{"formula": "anhydrous copper nitroprusside (FeCuC5N6O)", "case": "-1.2% biaxial strain in the (001) plane", "xc": "PBEsol+U", "largest local spin magnetic moment μ_spin [μB]": 0.731}
{"formula": "YIn3GaN5", "sg": "R3m", "xc": "HSE", "average volume per atom [Å3/atom]": 15}
{"formula": "ordered Al0.75Ga0.25O", "sg": "P1", "case": "-2.4% uniaxial strain along [001]", "xc": "r²SCAN", "static k value": 7}
{"formula": "Au3Ge", "sg": "Pm-3m", "xc": "r²SCAN", "density [g/cm³]": 15.44, "⟨dNN⟩ [angstrom]": 2.933, "lattice parameter a [angstrom]": 4.148, "average distance from the Au site to its 12 nearest neighbors [angstrom]": 2.933}